Computed values

crystal & space group & system & method & remark & ionisation energy [eV] & experimental value \\
\hline
PbGeSSe & Pmn21 & (010) surface, 11.5 Å film & DFT (LDA) & - & 3.86 & - \\
ZnMgO$_{2}$ & P3m1, no. 156 & (11$\bar{2}$0) surface, 6.5 Å film & HSE06@PBE & - & 7.27 & - \\
ilmenite SnMgO$_{3}$ & - & (0001) surface, 9.3 Å film & DFT (LDA) & - & 6.30 & - \\
AlBN2 & P3m1 & (11-20) surface, 5.7 Å film & DFT (LDA) & - & 5.35 & - \\
Cd$_{4}$SeTe$_{3}$ & R3m, no. 160 & (11$\bar{2}$0) surface, 4.6 Å film & DFT-PBE & - & 5.49 & - \\
GaBNSb & P3m1 & (11-20) surface, 3.4 Å film & vdW-DF-cx & - & 4.66 & - \\
In2TeS & Pmn21 & (100) surface, 6.4 Å film & DFT-PBE & - & 5.35 & - \\
Bi$_{2}$O$_{2}$Se & I4/mmm, no. 139 & (101) surface, 7.4 Å film & DFT (LDA) & - & 4.99 & Bi2O2Se (I4/mmm): ionisation energy = 5.1 eV (n-type, valence band level) \\
CuScTe$_{2}$ & P3m1, no. 156 & (11$\bar{2}$0) surface, 4.2 Å film & RPBE & - & 4.91 & - \\
W2S3Se & Pm & sheet, 2 layers & rev-vdW-DF2 & doubtful & 5.83 & - \\
BAs & P$\bar{6}$m2, no. 187 & sheet, 2 layers & DFT (LDA) & doubtful & 5.09 & - \\
GaAlAs$_{2}$ & Cm, no. 8 & (010) surface, 9.9 Å film & PW91 & - & 5.32 & - \\
BiSb3Se6 & - & sheet & PBEsol+D3(BJ) & - & 5.66 & - \\
GeSiO$_{4}$ & Cmmm, no. 65 & (100) surface, 6.1 Å film & DFT-r2SCAN & - & 8.61 & - \\
β-Si$_{3}$N$_{4}$ & - & (0001) surface, 4.4 Å film & PBE0@PBE & - & 7.16 & - \\
ZrO$_{2}$ & - & (001) film, about 8 Å thick, with Hf for the outermost Zr & DFT-r2SCAN & - & 5.57 & - \\
Y2ScNbO7 & Cm & (010) surface, 9.6 Å film & DFT-PBE & - & 5.55 & - \\
CdMg$_{5}$O$_{6}$ & C2/m, no. 12 & (100) surface, 4.6 Å film & DFT-r2SCAN & - & 3.78 & - \\
rutile CrO$_{2}$ & P4$_{2}$/mnm, no. 136 & (001) surface, 5.8 Å film & DFT-PBEsol & - & 6.16 & - \\
Hg3SSeTe & P3m1 & (11-20) surface, 8.9 Å film & DFT-HSE06 & - & 5.78 & - \\
SnSi2 & C2/m & (100) surface, 6.2 Å film, hydrogen-capped & DFT-PBE & - & 4.83 & - \\
Zn$_{5}$SSe$_{3}$Te & Imm2, no. 44 & (010) surface, 4.0 Å film & DFT-PBEsol & - & 5.31 & - \\
Sb$_{2}$Te$_{3}$ & - & neutral tellurium monovacancy (6-fold site) in a sheet, 35-atom cell & DFT-HSE06 & doubtful: the step to a band edge, which was taken from another method's bands, may not hold here & 4.54 & - \\
AlGaInAs$_{3}$ & Cm, no. 8 & (010) surface, 4.1 Å film & DFT-PBEsol & - & 5.34 & - \\